Simulation summary

compound	symmetry	functional	remark	result
CoSc₇Cl₁₂	R3̄, no. 148	r²SCAN + SOC	The undoped crystal's own electrons and holes change the coefficient by 10 μV/K or more up to 10¹⁹ per cm³ at 300 K, up to 10²¹ at 600 K and up to 10²¹ at 900 K, and the second set's often at heavier doping and lower temperature too. Those values hang on the gap, and on giving electrons and holes the same relaxation time. r2SCAN usually makes a gap too narrow. HSE06 gives these bands a gap of 0.65 eV	undoped carriers of each sign (300 K) 1.3e+19 per cm³; undoped carriers of each sign (600 K) 2.5e+20 per cm³; undoped carriers of each sign (900 K) 7.4e+20 per cm³
InSbSe₄	P2/m, no. 10	HSE06 + SOC	-	undoped carriers of each sign (300 K) 2.3e+18 per cm³; undoped carriers of each sign (600 K) 1.9e+19 per cm³; undoped carriers of each sign (900 K) 5.6e+19 per cm³
Li₄Ba₃Sb₄	Immm, no. 71	r²SCAN + SOC	The undoped crystal's own electrons and holes change the coefficient by 10 μV/K or more up to 10²⁰ per cm³ at 300 K, up to 10²⁰ at 600 K and up to 10²⁰ at 900 K, and the second set's often at heavier doping and lower temperature too. Those values, of which some even have their sign reversed, hang on the overlap, and on giving electrons and holes the same relaxation time. r2SCAN can close a real gap. HSE06 gives these bands a gap of 0.02 eV	undoped carriers of each sign (300 K) 7.1e+19 per cm³; undoped carriers of each sign (600 K) 1.1e+20 per cm³; undoped carriers of each sign (900 K) 1.6e+20 per cm³
stannite CuZn₂GaSe₄	I4̄2m, no. 121	HSE06 + SOC	-	undoped carriers of each sign (900 K) 4.7e+14 per cm³
BaSrMgP₂	Cmc2₁, no. 36	r²SCAN + SOC	-	undoped carriers of each sign (900 K) 1.3e+16 per cm³
Ca₅Sb₃F	I4/mcm, no. 140	HSE06 + SOC	-	undoped carriers of each sign (600 K) 1.7e+16 per cm³; undoped carriers of each sign (900 K) 4.8e+17 per cm³
CaAuAs	P6₃/mmc, no. 194	r²SCAN + SOC	The undoped crystal's own electrons and holes change the coefficient by 10 μV/K or more up to 10²⁰ per cm³ at 300 K, up to 10²⁰ at 600 K and up to 10²⁰ at 900 K, and the second set's often at heavier doping and lower temperature too. Those values hang on the overlap, and on giving electrons and holes the same relaxation time. r2SCAN can close a real gap	undoped carriers of each sign (300 K) 4.5e+19 per cm³; undoped carriers of each sign (600 K) 6.2e+19 per cm³; undoped carriers of each sign (900 K) 9.2e+19 per cm³
GeAs₄Te₇	P3̄m1, no. 164	r²SCAN + SOC	The undoped crystal's own electrons and holes change the coefficient by 10 μV/K or more up to 10¹⁸ per cm³ at 300 K, up to 10¹⁹ at 600 K and up to 10²⁰ at 900 K, and the second set's often at heavier doping and lower temperature too. Those values hang on the gap, and on giving electrons and holes the same relaxation time. r2SCAN usually makes a gap too narrow	undoped carriers of each sign (300 K) 4.3e+17 per cm³; undoped carriers of each sign (600 K) 8.5e+18 per cm³; undoped carriers of each sign (900 K) 3.8e+19 per cm³
Cd₂Si₂As₃P	C2, no. 5	HSE06 + SOC	-	undoped carriers of each sign (900 K) 7.8e+14 per cm³
Hg₃BeS₄	I4̄2m, no. 121	r²SCAN + SOC	The undoped crystal's own electrons and holes change the coefficient by 10 μV/K or more up to 10¹⁸ per cm³ at 900 K, and the second set's often at heavier doping and lower temperature too. Those values hang on the gap, and on giving electrons and holes the same relaxation time. r2SCAN usually makes a gap too narrow. HSE06 gives these bands a gap of 1.38 eV	undoped carriers of each sign (600 K) 1.1e+16 per cm³; undoped carriers of each sign (900 K) 3.2e+17 per cm³
ZnInAsTe	R3m, no. 160	r²SCAN + SOC	The undoped crystal's own electrons and holes change the coefficient by 10 μV/K or more up to 10¹⁸ per cm³ at 600 K and up to 10¹⁹ at 900 K, and the second set's often at heavier doping and lower temperature too. Those values hang on the gap, and on giving electrons and holes the same relaxation time. r2SCAN usually makes a gap too narrow. HSE06 gives these bands a gap of 0.81 eV	undoped carriers of each sign (300 K) 1.4e+14 per cm³; undoped carriers of each sign (600 K) 5.5e+16 per cm³; undoped carriers of each sign (900 K) 5.7e+17 per cm³
CuInZrSe2S	Cmcm	r²SCAN + SOC	The undoped crystal's own electrons and holes change the coefficient by 10 μV/K or more up to 10¹⁸ per cm³ at 600 K and up to 10¹⁹ at 900 K, and the second set's often at heavier doping and lower temperature too. Those values hang on the gap, and on giving electrons and holes the same relaxation time. r2SCAN usually makes a gap too narrow. HSE06 gives these bands a gap of 0.79 eV	undoped carriers of each sign (300 K) 2.7e+15 per cm³; undoped carriers of each sign (600 K) 7.8e+17 per cm³; undoped carriers of each sign (900 K) 7.9e+18 per cm³